{"formula": "orthorhombic CaMgTi2O6", "sg": "Pmn21", "xc": "WC", "remark": "doubtful: it includes the strain energy of another functional's geometry", "mixing enthalpy with respect to Pnma CaTiO3 and Pnma MgTiO3 [meV per atom]": 17.00}